r²SCAN+rVV10 gives Fe6Ga4Si3Ge5 [Amm2] an electronic density of states near the Fermi level (within about 0.4 eV) of 0.389 states/eV per atom.

DFT (PBEsol) predicts that a (001)-oriented surface of YCu4 [I4/mmm] (thickness t = 6.7 Å) has a specific surface energy of 1.30 J/m².

evGW@r²SCAN predicts that Pb substituting for Ba (8-fold site) in Ba2Sc2O5 [P4/mmm] (1 in 8) has a calculated max. energy gap near EF of 3.387 eV and a calculated occupied-unoccupied gap of 3.387 eV.

HSE06 hybrid DFT predicts that a Si atom occupying an As lattice site (SiAs) (8-fold site) in YbCuAs2 [P4/nmm] (1 in every 16 substituted) has an electronic density of states near the Fermi level (within about 0.4 eV) of 0.483 states/eV per atom.

r2SCAN meta-GGA predicts that a Mn atom occupying a vanadium lattice site (Mn_{V}) in Ta5VSn2 [P-4m2] (1 in every 4 substituted) has an electronic density of states near the Fermi level (within about 0.4 eV) of 0.858 states/eV per atom, a spin polarization P close to the Fermi level of -17.92 %, a net spin magnetic moment per cell of 4.548 Bohr magnetons and a largest local magnetic moment (spin contribution) of 3.400 Bohr magnetons.

DFT-LDA predicts that a (101)-oriented surface of Mg2Sn5 [P4/mbm] (thickness t = 7.7 Å) has an electronic density of states near the Fermi level (within about 0.2 eV) of 0.455 states/eV per atom.

HSE06 hybrid DFT gives a film with its surfaces parallel to the (101) planes of Ti3Ir2Pt (t_film ≈ 11 Å, surface ∥ parent {301}_tet, Rh replacing the outermost Ir) a vacuum work function of 3.75 eV.

r2SCAN meta-GGA predicts that a P atom occupying a S lattice site (PS) in Pb2CdS2Se [I4/mmm] (dopant: P, 25%) has a unit cell dimension a of 4.141 Å, a c-axis lattice parameter of 17.49 Å, an average distance from the dopant site to its 6 nearest neighbors of 2.907 Å and a volume change per atom of -2.170 %.